At the DD-RSH-CAM level, a substitutional strontium impurity at the silicon site (SrSi) in alpha-silicon nitride [P31c] (at the 6c position, 4 × N at ⟨d⟩ = 1.74 Å) (remark: this charge state isn't settled) shows a nearest-neighbor Sr-N distance (charge state +4) of 2.44 angstrom, an off-centre displacement of the Sr atom at charge +4 of 2.03 angstrom, a nearest-neighbor Sr-N distance (charge state +3) of 2.46 angstrom, an off-centre displacement of the Sr atom at charge +3 of 2.07 angstrom, a nearest-neighbor Sr-N distance (charge state +1) of 2.44 angstrom and an off-centre displacement of the Sr atom at charge +1 of 2.27 angstrom.